r²SCAN with HSE06 band edges predicts that the V_N defect in hexagonal Sr3GaN3 (space group No. 176) (in the growth that favours it most) (remark: further charges may be stable) has a midgap formation energy of -0.51 eV. r2SCAN meta-GGA predicts that a dilute Se solute in cubic manganese monogermanide (MnGe) (space group No. 198) (remark: it replaces Ge) has a dissolution energy at saturation of 1.68 eV and a ΔV on adding the solute of 9.2 Å³ per solute atom.